DFT results

Within the study of doping limits (r2SCAN, against HSE06's band edges), Ga2 In4 O9 [C2/c, no. 15] is found to have an n-type doping limit below the CBM of -1.85 eV and a p-type Fermi-level pinning energy above the valence-band maximum of 1.56 eV.